monoclinic CaBa2B2SeS5 [Cm] was studied in r2SCAN, where its computed band gap equals 2.45 eV.
Within PET-MAD-S 1.6 (machine-learned potential), orthorhombic CuIrW2 [Cmmm] is found to have a formation energy of 0.11 eV/atom.
Within HSE06, monoclinic YLaK2O4 [P2/m] (shear strain of +2.25% between the [010] and [001] directions) is found to have a computed smallest direct gap of 5.079 eV.
Within PBEsol, BiSb3Nb4O16 [P1] (remark: doubtful: the cell isn't fully relaxed) is found to have a mean electronic relative permittivity of 6.263 and a long-wavelength refractive index (mean over directions) of 2.502.
tetragonal AgPd5Te [P4/mmm] was studied in r2SCAN, where its formation energy equals -0.19 eV/atom.
Within WC, hexagonal ZnMgI2 [P63/mmc] is found to have a hole mass (harmonic mean over directions) of 1.126 m_e.
Within HSEsol+SOC, TaWMo2As4 [Amm2] (on the lattice of TaWMo2P4) is found to have a density of states within about 0.2 eV of the Fermi level of 0.258 states/eV per atom.
monoclinic MgLiRbO2 [C2/m] was studied in PBEsol, where its elastic Debye temperature equals 363.1 K.